Task: estimate the r2SCAN+rVV10 result for an α-In2Se3-type monolayer of In2Se3 (at +1% biaxial strain, relaxed from a polar start, fourfold metal below and sixfold above) (remark: not checked against measurements).
Answer: calculated band gap 1.16 eV

Task: estimate the HSE06 on r2SCAN geometries result for a Ga atom (neighbours O at 1.81, 1.81 and 1.89 Å; nearest metal Zn at 3.01 Å; 1.77 Å from the defect) with the most spin in its sphere at an O vacancy (charge +1; the missing O was bonded to 1 In, 1 Ga and 1 Zn; nearest metals Ga at 1.8 Å, Zn at 1.9 Å, In at 2.4 Å, Zn at 3.3 Å and Zn at 3.4 Å) in amorphous 2:1:2 indium-gallium-zinc oxide (remark: not checked against measurements; a learned potential made the glass; this method's Ga and In couplings were 30 to 70% too small in two measured radicals; the isotropic part lacks core polarization; this form is never the stable one in HSE06).
Answer: isotropic ⁶⁹Ga hyperfine coupling 758 MHz, principal ⁶⁹Ga hyperfine value (smallest in size) 704 MHz, principal ⁶⁹Ga hyperfine value (middle in size) 708 MHz and principal ⁶⁹Ga hyperfine value (largest in size) 860 MHz

Q: What does ωB97M-V//r2SCAN+rVV10 give for NH3 adsorbed on bare bixbyite Y2O3(111) (coverage 0.52 per nm², intact)?
A: The adsorption energy (negative if bound) is -1.00 eV.

Q: What does harmonic transition-state theory on rev-vdW-DF2 give for the reaction hfac* + O* → CF3C(O)CC(CF3)O* + OH* on Ru(0001) (hfac: hexafluoroacetylacetonate) (remark: this method missed its lab check on barriers; a much lower path may exist)?
A: The log10 of the forward rate constant in s⁻¹ (200 °C, per site at unit coverages) is -5.4, the log10 of the forward rate constant in s⁻¹ (300 °C, per site at unit coverages) is -2.0, the log10 of the forward rate constant in s⁻¹ (400 °C, per site at unit coverages) is 0.4 and the log10 of the backward rate constant in s⁻¹ (300 °C, per site at unit coverages) is 3.1.

Q: What does PBE0-D3(BJ)//ωB97X-D3(BJ) give for the exchange reaction HfF<sub>4</sub>(g) + SiH<sub>2</sub>Cl<sub>2</sub>(g) → HfHF<sub>3</sub>(g) + SiHCl<sub>2</sub>F(g) (remark: not checked against measurements)?
A: The transition-state enthalpy at 298 K (relative to the separated reactants, singlet path, step 2 of 2) is 64.7 kJ/mol.

Task: estimate the HSE06 + Boltzmann transport with a constant mean free path result for BaPdAs (space group P-6m2) (r2SCAN structure) (remark: not checked against measurements; without dispersion, so weakly bound layers or chains may lie too far apart).
Answer: transverse orbital magnetoresistance Δρ/ρ (averaged over three axes, with field times mean free path at 100 T nm) 0.29 %, transverse orbital magnetoresistance Δρ/ρ (averaged over three axes, with field times mean free path at 1000 T nm) 21 %, longitudinal orbital magnetoresistance Δρ/ρ (averaged over three axes, with field times mean free path at 100 T nm) 0.15 % and longitudinal orbital magnetoresistance Δρ/ρ (averaged over three axes, with field times mean free path at 1000 T nm) 4.9 %

Task: estimate the RPBE//rev-vdW-DF2 result for the reaction Ti(N(CH3)2)Cl2* → Ti(N(CH3)2)Cl* + Cl* on Al-terminated Al3Ti(110) (remark: this method puts whole depositions too far uphill; the program warned about an electronic state).
Answer: reaction energy (each species adsorbed separately) 0.24 eV

Q: What does DFT (PBEsol) give for WCoB (tungsten cobalt boride) (space group Pnma, no. 62) (r2SCAN structure, axes b < a < c)?
A: The product ρλ of resistivity and mean free path (constant mean free path, along a) is 48.9 ×10⁻¹⁶ Ω m², the product ρλ of resistivity and mean free path (constant mean free path, along b) is 27.3 ×10⁻¹⁶ Ω m², the product ρλ of resistivity and mean free path (constant mean free path, along c) is 48.4 ×10⁻¹⁶ Ω m² and the product ρλ of resistivity and mean free path (constant mean free path, from the conductivity's mean over directions) is 38.6 ×10⁻¹⁶ Ω m².

Q: What does transition-state theory on optB88-vdW//r2SCAN+rVV10 give for MoO2Cl2 adsorbed on a full inhibitor layer of phenol (bound by phenol → C6H5O* + ½ H2; 2.6 per nm²), less one molecule per cell, on bare Mo(110) (1.54 nm² cell, gas at 10 Pa) (remark: not checked against measurements; with estimated vibrations)?
A: The log10 of the equilibrium fractional coverage by the intact molecule, ignoring reactions (400 °C) is 0.0.

Task: estimate the optB86b-vdW on r2SCAN geometries result for Zn<sub>i</sub> migration in NiSi (nickel silicide) (space group Pnma, no. 62) (axes b < a < c) (remark: not checked against measurements).
Answer: migration barrier (along [010]) 1.35 eV, migration barrier (within the (100) plane) 1.56 eV, migration barrier (in all three dimensions) 1.78 eV and solution energy at the highest saddle (against bulk Zn) 3.64 eV

Q: What does r2SCAN+rVV10//rev-vdW-DF2 give for the reaction 2 Ru(dmbd)(CO)3(g) + 3 SiHCl3(g) → Ru2Si3(s) + 6 C2H2(g) + 6 CO(g) + H2(g) + 9 HCl(g) (dmbd: 2,3-dimethylbutadiene) (remark: this method missed its lab check, putting depositions too far uphill)?
A: The electronic reaction energy is 26.52 eV, the reaction free energy with each gas at 1 bar (200 °C) is 13.07 eV, the reaction free energy with each gas at 1 bar (300 °C) is 10.63 eV and the reaction free energy with each gas at 1 bar (400 °C) is 8.19 eV.

Q: What does RPBE//rev-vdW-DF2 give for Al(N(CH<sub>3</sub>)<sub>2</sub>)3* + IrF<sub>6</sub>* → Al(N(CH<sub>3</sub>)<sub>2</sub>)3F* + IrF<sub>5</sub>* on the Al/Ir-terminated IrAl(110) surface (remark: this method puts whole depositions too far uphill; the surface itself rearranges)?
A: The reaction energy (each species adsorbed separately) is -2.24 eV.